hybrid DFT (HSE06) run on MnBiS₂Br (100) (C2/m, monoclinic), 6.2-Å-thick slab (remark: not the ground state) finished: computed band-gap energy = 1.20 eV
DFT (r2SCAN) run on Sr₄RhAg₂, slab cut parallel to the (110) plane, ~13 Å thick, indexed on the ordered crystal's axes, outermost Sr replaced by Na finished: vacuum work function = 2.69 eV